Q: What does HSE06 give for a strontium atom occupying an aluminum lattice site (Sr_{Al}) in wurtzite aluminium nitride (charge +1, spin 1, about Cs symmetry, nucleus: Al with 4 N at 1.87 to 1.90 Å, 4.51 Å from the atom with the most spin, mean of 2 alike)?
A: The quadrupole coupling eQVzz/h of ²⁷Al is -2.68 MHz, the field-gradient asymmetry η is 0.63, the net spin on the atom (in its Voronoi cell) is 0.005 electrons, the net p spin on the atom (in its PAW sphere) is 0.003 electrons and the net d spin on the atom (in its PAW sphere) is 0.002 electrons.

Q: What does r²SCAN on HSE06 geometries give for a palladium atom occupying an aluminum lattice site (Pd_{Al}) in alpha-aluminum(III) oxide (charge -1, spin 1, about C3 symmetry, nucleus: Al with 6 O at 1.81 to 1.99 Å, 3.56 Å from the atom with the most spin, mean of 3 alike)?
A: The quadrupole coupling eQVzz/h of ²⁷Al is -4.18 MHz and the net spin on the atom (in its Voronoi cell) is 0.002 electrons.